Calculated properties

At the r2SCAN+U shifted to the HSE06 gap level, Ba3 O9 U2 Zn1 (P3̄m1) shows a refractive index at 589 nm (across c) of 2.08 and a refractive index at 589 nm (along c) of 2.10.